Simulation summary

DFT (PBEsol) run on polar orthorhombic (Pca21) ZrO2 with S on 3.12% of the anion sites, stress-free, Zr32O62S2 cell, uniform polarization reversal with oxygen crossing the cation planes, through Pbcm (remark: not checked against measurements) finished: polarization switching barrier = 92.7 meV per formula unit, reaction energy of polarization switching, E_final − E_initial, without dopant rearrangement = 0.1 meV per formula unit, switched charge density along c divided by two (Ps) = 58.4 μC/cm²
optB88-vdW on rev-vdW-DF2 geometries run on bare tetragonal SrTiO3(001), SrO-ended, ordered monolayer of the amine C10H6F17N (R-NH2 → RNH2*, R = 1H,1H,2H,2H-perfluorodecyl), 3.3 molecules per nm², 1 per cell (remark: not checked against measurements) finished: energy of reaction per attached molecule starting from the unfunctionalised substrate and the gas (negative if downhill) = -1.84 eV